- Ag1 Pd1 Sn2 in P-3m1, trigonal: HSE03 computed bandgap 0.00 eV
- Sc3 Zr1 in Pmmn, orthorhombic: r2SCAN+rVV10 computed bandgap 0.00 eV
- Cr5 W4 in I4/mmm, tetragonal, (100) surface plane, 8.9 Å film: r2SCAN meta-GGA computed bandgap 0.00 eV
- Ir2 Ni1, slab cut parallel to the (001) plane, about 12 Å thick ({110} on the underlying cubic axes), with Cu for the outermost Ir: r2SCAN meta-GGA computed bandgap 0.00 eV
- Co4 Ga1 Mn3 in I4/mmm, tetragonal, (100) surface plane, 9.9 Å film: r2SCAN+rVV10 computed bandgap 0.00 eV
- MnFeNiGa in F-43m: GGA-PBEsol computed bandgap 0.00 eV
- Co1 Nb1 Te2 in P3m1, trigonal, free-standing 2D crystal, 2 layers: HSE06+D3(BJ) computed bandgap 0.21 eV
- BaAl2S4 in P4/nbm, (100) surface, 7.7 Å film: HSE06 hybrid DFT computed bandgap 4.51 eV; vs experiment: bulk BaAl2S4 (cubic, Pa-3): band gap = 4.1 eV
- Ir4 Mo5 Rh1 in P4/mmm, tetragonal, (110) surface plane, 5.8 Å film: HSE06 hybrid DFT computed bandgap 0.00 eV
- Mn1 Ni2 Zn1 in Fm-3m, cubic, (110) surface plane, 8.0 Å film: r2SCAN+rVV10 computed bandgap 0.00 eV
- Bi1 O2 Y2 in Fmmm, orthorhombic: optB88-vdW computed bandgap 0.00 eV; vs experiment: Bi1 O2 Y2 (I4/mmm): band gap = 0 eV (a metal, no gap)
- NaCl-type GdBi, (001) surface plane, 15.7 Å film: SOGGA computed bandgap 0.00 eV
- Hg3 Se2 Te4 Zn3 in Pmm2, orthorhombic: HSE06 hybrid DFT computed bandgap 0.63 eV
- Au2 Mg1 Sc1, slab cut parallel to the (110) plane, about 9 Å thick, with Cu for the outermost Au: mBEEF computed bandgap 0.00 eV
- Al2 Fe1 Ir2 Ni1 Zr2 in P-4m2, tetragonal: GGA-PBEsol computed bandgap 0.00 eV
- C1 Li1 N1 in Pnma, orthorhombic, (110) surface plane, 10.1 Å film: PBEsol+D3(BJ) computed bandgap 5.46 eV
- Pd2 Ti3 in P4/mmm, tetragonal, (110) surface plane, 6.0 Å film: HSE06 hybrid DFT computed bandgap 0.00 eV
- NiCuAl4 in P-3m1: rev-vdW-DF2 computed bandgap 0.00 eV
- CaNi4Sb2 in P42/mnm: r2SCAN-L computed bandgap 0.00 eV
- Au1 Fe1 Zn1 in P4/nmm, tetragonal, (001) surface plane, 9.5 Å film: HSE06 hybrid DFT computed bandgap 0.00 eV
- Fr1 Sn1 Te3 in P-1, triclinic, (001) surface plane, 7.1 Å film: MS0 computed bandgap 0.37 eV
- O4 Ru1 W1 in Cmmm, orthorhombic, (100) surface plane, 13.5 Å film: GGA-PBEsol computed bandgap 0.00 eV
- Ag1 Y4 Zn1 in P4/mmm, tetragonal: rev-vdW-DF2 computed bandgap 0.00 eV
- Se2 Te1 in C2, monoclinic, free-standing 2D crystal, 3 layers: HISS computed bandgap 2.24 eV